DFT results

Compound  Space group  Theory  Remark  ZrMoSi–ZrMoGe mixing energy (Pnma endmembers as reference) [meV atom⁻¹]
Zr4Mo4Si3Ge  Pm, No. 6  DFT-HSE06  doubtful: it includes the strain energy of another functional's geometry  -0.401